PbSnSe2 [P4/nmm], (100) surface, 8.5 Å film by HSE03 => VBM depth below vacuum 4.60 eV
potassium trisulfide [Cmc21], (100) surface, film thickness 14.3 Å by r2SCAN => VBM depth below vacuum 4.89 eV
MgCd3SSe3 [Cm], (010) surface, film thickness 10.6 Å by PBEsol => VBM depth below vacuum 5.93 eV
cadmium tin selenide (CdSn5Se6) [C2/m], (010) surface, film thickness 18.8 Å by LAK => VBM depth below vacuum 4.37 eV
K2NiF4-type distrontium ruthenate, (100) surface, film thickness 7.7 Å by HISS+SOC => VBM depth below vacuum 4.15 eV
In2GaP2Sb [Cm], (010) surface, film thickness 6.3 Å by r2SCAN => VBM depth below vacuum 5.15 eV
Ca2Pb [Pnma], (100) surface, 18.4 Å film by HSE06 => VBM depth below vacuum 2.67 eV
bismuth diselenide [C2/m], 2D form, 3-layer slab by r²SCAN+D3(BJ) => VBM depth below vacuum 5.01 eV
Eu2CN2Cl2 [C2/m], (100) surface, film thickness 9.4 Å by HSE12 => VBM depth below vacuum 3.47 eV
ordered In0.875Ga0.125Se [Cm], 2D form, 2-layer slab by r²SCAN+D3(BJ) (remark: doubtful) => VBM depth below vacuum 5.81 eV
KNCO [R3m], (11-20) surface, 10.4 Å film by HLE17 => VBM depth below vacuum 7.08 eV
potassium thallium oxide (KTlO2) [R-3m], (11-20) surface, film thickness 3.4 Å by HSE06 => VBM depth below vacuum 5.27 eV
InPS2Se2 [C2], (100) surface, film thickness 14.7 Å by PBEsol => VBM depth below vacuum 5.95 eV
SnZnSSe, Cd substituting for Zn in a sheet, 1 in 9 by r2SCAN (remark: doubtful) => VBM depth below vacuum 5.86 eV
Ba2CaF6 [Immm], (010) surface, 11.9 Å film by PBEsol => VBM depth below vacuum 6.75 eV
ZnO [I4/m], (110) surface, 5.8 Å film by r2SCAN => VBM depth below vacuum 5.95 eV; vs experiment: ZnO (P63mc): ionisation energy 7.47 eV
KGeF3, (100)-oriented slab, ~14 Å thick, indexed on the ordered crystal's axes, outermost K replaced by Rb by HSE06 => VBM depth below vacuum 5.49 eV
ZrSnO4 [C2/c], (001) surface, 3.8 Å film by r2SCAN => VBM depth below vacuum 7.04 eV
ScTlGeBr6 [P312], (11-20) surface, film thickness 3.5 Å by PBEsol => VBM depth below vacuum 6.27 eV
Ag2CdGeSe3Te [Cm], (010) surface, film thickness 4.2 Å by LDA => VBM depth below vacuum 5.73 eV
potassium indium sulfide (KInS) [Cmcm], (001) surface, film thickness 12.0 Å by HSE06 => VBM depth below vacuum 3.88 eV
KLaS2 [R-3m], (11-20) surface, 12.7 Å film by PBEsol+D3(BJ) => VBM depth below vacuum 4.47 eV
lanthanum vanadate [I41/a], (001) surface, film thickness 11.9 Å by HISS+SOC => VBM depth below vacuum 8.48 eV
LaMnSbO6 [P312], (11-20) surface, film thickness 7.7 Å by r2SCAN => VBM depth below vacuum 6.36 eV
tin hafnium fluoride (Sn2HfF8) [C2/m], 2D form, 1L by r²SCAN+rVV10 => VBM depth below vacuum 6.89 eV
magnesium lead tin sulfide (Mg2Pb2SnS5) [R-3m], (11-20) surface, film thickness 7.9 Å by PBEsol => VBM depth below vacuum 4.95 eV
CdGa2HfO6 [P-3m1], (11-20) surface, 5.1 Å film by r2SCAN => VBM depth below vacuum 6.03 eV
Sn2BiSbSe5 [Cm], (010) surface, 5.8 Å film by r2SCAN => VBM depth below vacuum 4.82 eV
CuGeO3, neutral Cu vacancy in a sheet, 30-atom cell by PBEsol (remark: not the ground state; doubtful) => VBM depth below vacuum 6.80 eV
tin germanide (SnGe2) [I41/amd], (001) surface, H-capped slab of thickness 18.0 Å by mBEEF => VBM depth below vacuum 4.73 eV
weissbergite (thallium antimony sulfide) [P-1], (001) surface, film thickness 11.2 Å by LDA => VBM depth below vacuum 5.29 eV
strontium telluride (SrTe3) [P-421m], (100) surface, film thickness 11.6 Å by HSE06 => VBM depth below vacuum 5.57 eV